[PBEsol] C49 ZrSi2, scandium atom occupying a zirconium lattice site, dopant: Sc, 25% (remark: doubtful: the average over energy may be far from the value at the Fermi level itself, and can even change the other way): density of states within about 0.4 eV of the Fermi level = 0.203 states/eV per atom
[PBEsol] Rh3W (space group P63/mmc), iridium atom occupying a rhodium lattice site, 1/18 substitution (remark: doubtful: the average over energy may be far from the value at the Fermi level itself, and can even change the other way): density of states within about 0.4 eV of the Fermi level = 0.691 states/eV per atom